First-principles data

formula & symmetry & system & theory & remark & result & experiment \\
\hline
weberite-type Na$_2$Te$_2$O$_7$ & - & (010) face & band alignment in G0W0 (on r²SCAN's bands) & about 1.0 eV more on a face of like energy & G0W0 ionization potential of the most stable surface 8.48 eV; EA (G0W0, most stable surface) 4.94 eV & - \\
Lu$_2$O$_3$ (lutetium oxide) & Ia$\bar{3}$, no. 206 & (111) face & band alignment in G0W0 (on r²SCAN's bands) & - & G0W0 ionization potential of the most stable surface 7.63 eV; G0W0 electron affinity 1.72 eV & Lu2O3 (Ia-3): electron affinity 2 eV \\
LiNa$_3$TeO$_5$ & P$\bar{1}$, no. 2 & (110) face & band alignment in G0W0 (on r²SCAN's bands) & - & G0W0 ionization potential of the most stable surface 7.33 eV; G0W0 electron affinity 1.70 eV & - \\
MoSeS & P-3m1 & (0001) surface & band alignment in G0W0 (on r²SCAN's bands) & about 0.7 eV more on a face of like energy & G0W0 ionization potential of the most stable surface 5.29 eV; G0W0 electron affinity 4.05 eV & - \\